InV4Se8 (R-3m) by DFT-r2SCAN => indium 5s occupation number per atom 1.1, centroid of the occupied In 5s PDOS (EF = 0) -5.97 eV, indium 5p occupation number per atom 1.4, vanadium 3d occupation number per atom 3.7, centroid of the occupied V 3d PDOS (EF = 0) -2.04 eV, selenium 4p occupation number per atom 4.6
SrCaAuAs (F-43m) by r2SCAN+rVV10 => mean atomic volume 25.1 Å3/atom
ZnNiFeF6 (P42nm, No. 102) by r2SCAN+U => mean Bader atomic volume of zinc 8.6 Å3, mean Bader atomic volume of nickel 8.9 Å3, mean Bader atomic volume of iron 9.7 Å3, mean Bader atomic volume of fluorine 12.9 Å3
VFe4Ge (C2/m, No. 12) by DFT-r2SCAN => mean Bader atomic volume of vanadium 10.2 Å3, mean Bader atomic volume of iron 12.0 Å3, mean Bader atomic volume of germanium 15.2 Å3
Ba3Ta2N5F2 (I4/mmm, No. 139) by DFT-r2SCAN => dNN(Ta–N) 1.95 Å, dNN(Ba–F) 2.73 Å, dNN(Ba–N) 2.78 Å
KNaTaCl6 (P-31c) by DFT-HSE06 => calculated minimum direct band gap 1.41 eV
La4P3O4 (Amm2, No. 38) by DFT-r2SCAN => oxygen 2p occupation number per atom 4.7, centroid of the occupied O 2p PDOS (EF = 0) -3.57 eV
Sc2RhSi3 (Cm, No. 8) by DFT-r2SCAN => calculated energy band gap 0.00 eV
La2MgPt3Ge4 (P-4m2) by DFT-r2SCAN => density of states at the Fermi energy 0.39 per eV per atom
K4Ni3O6 (P1) by r2SCAN+U => elastic constant C44 14.9 GPa, elastic constant C55 13.3 GPa, elastic constant C66 24.7 GPa, elastic constant C14 3.5 GPa, elastic constant C15 0.3 GPa, elastic constant C16 -1.7 GPa
La(CN2)Br (P21/m, No. 11) by DFT-HSE06 => calculated minimum direct band gap 4.70 eV, calculated band gap including spin-orbit coupling 4.53 eV
KBaGdMo3O12 (C2) by DFT-r2SCAN => calculated energy band gap 4.02 eV